First-principles data

At the rev-vdW-DF2 level, CH₂CH(O)CH₂NC on Ni-terminated δ-Ni₂Si(100), axes b < a < c shows a nearest-neighbour C_ads–Ni_surf distance of 1.81 angstrom, a nearest-neighbour O_ads–Si_surf distance of 1.69 angstrom, a maximum C–N bond distance in the adsorbate of 1.43 angstrom, a maximum C–C bond distance in the adsorbate of 1.54 angstrom and an internal C-O bond length of the adsorbate of 1.44 angstrom.
According to ωB97M-V//ωB97X-D3(BJ), the gas-phase dissociation Al(OH)3⁺ → Al(OH)2⁺ + OH (remark: not checked against measurements; a structure keeps a stray imaginary mode) has a dissociation energy at 0 K of 1.77 eV.
At the PBE0-D3(BJ)//ωB97X-D3(BJ) level, gaseous Si(NMe2)(OMe) (name: (dimethylamido)(methoxo)silicon) (remark: not checked against measurements) shows a first vertical ionization energy of 8.44 eV and an adiabatic ionization energy of 7.91 eV.
According to LDA, Mg+Ti co-substituted rocksalt AlN (cation-site fractions: 8.33% Mg, 8.33% Ti) (σ = 0, single SQS configuration, Al₄₀Mg₄Ti₄N₄₈) (remark: the same calculation in HSE06 missed its lab check) has a calculated band gap (counting any defect levels) of 1.2 eV.
According to harmonic transition-state theory on optB88-vdW//rev-vdW-DF2, CH₃OH* → CH₂OH* + H* on Mo(110) already carrying 7.1 × 10¹⁴ F adatoms/cm² (1.12 nm² surface supercell) (remark: the same calculation in rev-vdW-DF2 missed its lab check on clean surfaces' barriers; the layer rearranges into a higher form than its reference, and a lower one may exist; the barrier may be too high, as the path starts above the reactants' lowest state) has a lg(k_rev/s⁻¹) at 300 °C, site-normalised, unit coverages of 5.8.
According to ωB97M-V/SMD//B3LYP-D4, the Si–Cl cleavage step in the wet etching of SiO₂ containing residual Cl by aqueous HF₂⁻ (cluster model Si(OSiH₃)(OH)₂-Cl) (3 extra explicit H2O, [etchant] = 1 M, associative pathway) (remark: this method missed its lab check; the change with temperature is unreliable) has a largest free energy barrier at 80 °C measured from the reactants or any preceding minimum of 36.0 kJ mol⁻¹ and a log10 of the reaction rate per bond in 1/s from the Eyring equation at 80 °C with 1 M etchant of 7.5.
According to r2SCAN ΔSCF on r2SCAN+rVV10 geometries, a C atom (bonded to 3 H and C) of intact adsorbed EtOH on bare (111)-oriented iridium surface (coverage 0.98 × 10¹⁴ cm⁻²) (remark: not checked against measurements) has a core-level C 1s binding-energy shift (relative to C bonded to 3 H and C in gaseous EtOH, after adding the adsorbate-free surface's work function) of -0.80 eV, an initial-state part of the C 1s shift (relative to C bonded to 3 H and C in gaseous EtOH, after adding the adsorbate-free surface's work function) of 1.39 eV and a final-state (screening) part of the C 1s shift (relative to C bonded to 3 H and C in gaseous EtOH, after adding the adsorbate-free surface's work function) of -2.19 eV.
At the PBEsol ΔSCF on r2SCAN+rVV10 geometries level, a surface O atom (bonded to 3 Hf, and to Zr of the adsorbate; 1.5 Å below the adsorbate-free surface's top heavy atom) beside the adsorbed product of the step O-H* + ZrCl4 → O-ZrCl3* + HCl on hydroxylated monoclinic HfO2(-111), with 2.3 terminal OH and 2.3 bridging OH per nm² (coverage 0.76 per nm²) (remark: its lab check passed, but had no case like this; the product may have lower forms) shows an EB(O 1s) (adsorbate-free surface E_vac = 0, calibrated to one experimental line) of 535.24 eV and an O 1s binding energy shift relative to the substrate peak of -0.11 eV.
At the r2SCAN+rVV10//rev-vdW-DF2 level, the TaN(101̄1) surface reaction NHNH* → NHN* + H* (ε phase, N-terminated slab) (remark: the same calculation in rev-vdW-DF2 missed its lab check) shows an activation barrier relative to the adsorbed reactant of 1.36 eV and a saddle-point energy with respect to the gaseous reactant of -3.57 eV.
According to rev-vdW-DF2, wurtzite AlN (P63mc) has a nearest-neighbour Al-Al distance of 3.084 angstrom, a shortest Al-N interatomic distance of 1.897 angstrom and a nearest-neighbour N-N distance of 3.084 angstrom.
At the r2SCAN+rVV10 level, a C atom (in C3H6O; bonded to 3 H and C; one of 2 alike) of reacted acetone (inserted into a surface Si-Si bond) on Cl/Si(100)-(2×1) (1 ML, one Cl per dimer atom) (coverage 0.85 × 10¹⁴ cm⁻²) (remark: other products may be lower) shows a C-H bond distance of 1.09 angstrom, a bond distance R(C–C) of 1.52 angstrom and a perpendicular height above the outermost heavy atom of the adsorbate-free substrate of 0.7 angstrom.
At the CCSD(T)//ωB97X-D3(BJ) level, the electron-induced heterolytic cleavage BF(NH₃) → B(NH₃)⁺ + F⁻ in the gas phase (remark: not checked against measurements) shows a thermodynamic threshold energy at 0 K of 9.75 eV.
At the r²SCAN level, Al_i in a-SiBCN:H (8% H) (q = +3, midgap Fermi level, mean over the most stable site in each supercell) (remark: not checked against measurements; the glass is a bond-switching model; the guest binds to a flaw of the glass in some cells; the glass settled further in some cells) shows an E_sol vs. bulk Al of 0.36 eV and an E_sol vs. isolated Al atom of -3.22 eV.
According to r2SCAN+rVV10, the etch step *Ga + *OH + HF(g) + HF(g) → *Ga-F + HF(g) + H2O(g) (HF turning OH into H2O, with a second HF as the proton's relay) on GaAs(110), with one OH on each top Ga and one H on each top As (surface unit cell of 1.35 nm²) (remark: the surface is metastable, as it has a lower form) has a lower bound for the TS imaginary mode (magnitude) of 36 cm^-1.
At the HSE06 level, a missing germanium atom near the interface of pseudomorphic Si₀.₇₅Ge₀.₂₅ on Si(001) (2.1 Å into the Si₀.₇₅Ge₀.₂₅ from interface 1, site bonded to 4 Si) (remark: one site in one model; a nearby site is lower; a lower state of another sort isn't counted; this method missed its lab check; includes rebonding) shows an ε_vert(-1→-2) − E_VBM(Si₀.₇₅Ge₀.₂₅) of 0.87 eV, a lattice relaxation energy following the vertical -1 → -2 transition of 0.35 eV, an ε_vert(-2→-1) − E_VBM(Si₀.₇₅Ge₀.₂₅) of 0.43 eV, a lattice relaxation energy following the vertical -2 → -1 transition of 0.08 eV and a ΔQ (-1/-2) of 3.9 amu^½ Å.
At the HSE06 on r2SCAN geometries level, a Ga atom (bonded to 4 O at 1.83 to 1.88 Å) in amorphous oxide of In and Ga in the atomic ratio 1:1 (pristine, quenched model 3) (remark: such values missed their lab check; a learned potential made the glass) shows a C_Q (e²qQ/h) of ⁷¹Ga of 6.8 MHz.
According to HSE06//r2SCAN+rVV10, the removal of one surface atom as ZnCl2(g) on initially bare wurtzite ZnO(101̄0) with 6.0 O per 100 Å² each replaced by 2 Cl (surface unit cell of 1.34 nm²) (remark: not checked against measurements; an upper bound) has an E_removal (easiest site found, any ligands from the surface) of 1.92 eV.
According to rev-vdW-DF2//r2SCAN+rVV10, the reaction [C4H9O3P]H* + Mo(NtBu)2(NMe2)2 → [C4H9O3P]Mo(NtBu)2(NMe2)* + HNMe2 (Mo(NtBu)2(NMe2)2 = bis(tert-butylimido)bis(dimethylamido)molybdenum) at a full inhibitor layer of butylphosphonic acid (bound by BuPO3H2 → PC4H10O3* + ½ H2; 5.6 per nm²) on clean TiN(100) (1.78 nm² surface unit cell) (remark: not checked against measurements; from a constrained structure, not a true saddle) has an apparent activation energy relative to the separated reactants of 9.08 eV.
According to HSE06 on r2SCAN geometries, a Zn atom (neighbours O at 1.94, 1.96, 2.01 and 2.03 Å; H at 1.80 Å; nearest metal Zn at 2.85 Å; 1.8 Å from the defect) at interstitial H (charge 0; as H on metal; nearest metals Zn at 1.8 Å, Zn at 1.8 Å, In at 2.1 Å, Zn at 2.9 Å and In at 3.5 Å) in amorphous In-Ga-Zn-O (In:Ga:Zn = 5:1:6) (remark: a learned potential made the glass; the structure isn't a minimum in HSE06; this form is never the stable one in HSE06) has an atomic s spin population ρs in the PAW sphere of -0.011 electrons, a p-electron spin moment of the atom within its PAW sphere of -0.005 electrons and a d spin density integrated over the atom's PAW sphere of 0.054 electrons.
At the r2SCAN+rVV10 level, TiI₄ on β-Si₃N₄(0001) with surface coverages of 6.0 NH₂/nm² and 6.0 NH/nm² (adsorbed without dissociation, 0.67/nm²) (remark: a bond of the surface opens) shows a shortest interfacial Ti-N bond, adsorbate Ti to substrate N of 1.92 angstrom, a closest H···I hydrogen-bonding contact, surface N-H as donor of 2.66 angstrom and a largest change in iodine-titanium bond length on adsorption of 0.221 angstrom.
According to LDA, polar orthorhombic Hf₀.₅Zr₀.₅O₂ (space group 29) with cation-site Y at 6.25% and compensating O vacancies on 1.56% of the O sublattice (uniform switching with polar-spacer interchange, (111) film, ε_biax = -3%, one quasirandom Hf₁₅Zr₁₅Y₂O₆₃ cell) (remark: the same calculation in r2SCAN+rVV10 missed its lab check; real films switch at far lower fields) has an intrinsic coercive field from the maximum slope of the switching path, forward of 10.2 MV/cm and a theoretical intrinsic coercivity from the steepest slope of the polarization-reversal path, backward of 7.1 MV/cm.
At the r2SCAN+rVV10 level, an isolated Ru adatom on Cu(100) whose top layer contains Pd at a fraction of 1/4 (remark: this method missed its lab check on metal adatoms; the added element's arrangement is assumed) shows an atomic adsorption energy with respect to the isolated atom (negative means binding) of -3.790 eV.
According to rev-vdW-DF2, the reaction CH3C(O)CCCH2* → CH3CCCCH2* + O* on Ru/Si-terminated CsCl-type RuSi(110) (remark: not checked against measurements) has a reaction energy with each species adsorbed separately of 0.41 eV.
At the r²SCAN level, an O atom (bonded to 2 In and 2 Zn at 2.04 to 2.18 Å) in amorphous In-Ga-Zn-O (In:Ga:Zn = 4:2:3) (pristine, quenched model 5) (remark: such values missed their lab check; a learned potential made the glass) shows a ¹⁷O QCC (C_Q) of 2.48 MHz and an asymmetry parameter η of the electric field gradient tensor of 0.67.